- short-circuited RuO₂(100)/Hf₀.₅Zr₀.₅O₂(001)/RuO₂(100) capacitor with a polar Pca2_1 film and O-terminated electrodes, 8 cation planes thick, ordered alloy, rutile RuO2 strained to fit the film, abrupt single-domain model, polarization counted from cubic fluorite, with 1/2 H added for each outermost cation at its top interface, polarized away from the top interface, planes counted from the interface that the polarization points away from: r2SCAN+rVV10 (remark: not checked against measurements) layer-averaged cation Bader charge (cation layer 1) 2.66 e, layer-averaged cation Bader charge (cation layer 2) 2.67 e, layer-averaged cation Bader charge (cation layer 3) 2.67 e, layer-averaged cation Bader charge (cation layer 4) 2.67 e, layer-averaged cation Bader charge (cation layer 5) 2.67 e, layer-averaged cation Bader charge (cation layer 6) 2.67 e
- Si(001)–Si₄O₅N₂ interface, N atom (bonded to 1 H at 1.03 Å and 3 Si at 1.79 to 1.90 Å; bonded to the added H; 0.5 Å into the amorphous Si4O5N2 from the interface) at a regular Si-Si bond with added 2 H (charge +2; 0.6 Å into the Si from the interface) in a stack: PBEsol ΔSCF on HSE06 geometries (remark: atoms' shifts narrowly missed their lab check; one small model of the interface) N 1s binding energy shift relative to the average inside the defect-free amorphous Si₄O₅N₂ 1.80 eV, initial-state component of the N 1s binding-energy shift, referenced to the average peak position inside the pristine a-Si₄O₅N₂ 2.24 eV, ΔBE(N 1s), final-state component, w.r.t. avg. BE inside defect-free a-Si₄O₅N₂ -0.44 eV